First-principles data

LC-ωPBE-D3(BJ)/SMD//B3LYP-D4 predicts that the aqueous cleavage of the Si-N bond of Si(NHSiH3)F2-NHSiH3 (a cluster model of silicon nitride) by H2PO4⁻ (3 further explicit waters, etchant at 1 mol/L, associative path) (remark: this method missed its lab check) has a Gibbs energy of the reactant complex relative to the separated reactants (25 °C) of 17.4 kJ/mol, a Gibbs energy of the first transition state relative to the separated reactants (Si-O forms, 25 °C) of 38.5 kJ/mol, a Gibbs energy of the first intermediate relative to the separated reactants (adduct, 25 °C) of 1.5 kJ/mol, a Gibbs energy of the second transition state relative to the separated reactants (2 H transfers, 25 °C) of 20.8 kJ/mol, a Gibbs energy of the second intermediate relative to the separated reactants (adduct, 25 °C) of -9.7 kJ/mol and a Gibbs energy of the third transition state relative to the separated reactants (Si-N breaks, 25 °C) of 4.4 kJ/mol.